First-principles data

La2Co2Ga [R-3m] by DFT (PBEsol) (remark: without LO-TO splitting) => highest-frequency Γ mode without LO–TO splitting 271 cm⁻¹
NiMg2O4 [Imma, no. 74] by PET-OMAD-S (machine-learned potential) (remark: without LO-TO splitting) => highest-frequency Γ mode without LO–TO splitting 687 cm⁻¹
Y4BiS3 [I4/mmm] by DFT (PBEsol) (remark: without LO-TO splitting) => highest-frequency Γ mode without LO–TO splitting 339 cm⁻¹
CsRb3Cu2Sn2 [Pm] by PET-OMAD-S (machine-learned potential) (remark: without LO-TO splitting) => highest-frequency Γ mode without LO–TO splitting 255 cm⁻¹
BiGaPd2Hf2 [P-4m2, no. 115] by PET-OMat-S+D3(BJ) (machine-learned potential) (remark: without LO-TO splitting) => highest-frequency Γ mode without LO–TO splitting 196 cm⁻¹
PbSrBa2S4 [P2/m, no. 10] by DFT (PBEsol) (remark: without LO-TO splitting) => highest-frequency Γ mode without LO–TO splitting 234 cm⁻¹
CdSnGePAs [P1] by DFT (LDA) (remark: without LO-TO splitting) => highest-frequency Γ mode without LO–TO splitting 332 cm⁻¹
Cu2AgCo2 [R-3m, no. 166] by EAM (force field) (remark: without LO-TO splitting) => highest-frequency Γ mode without LO–TO splitting 264 cm⁻¹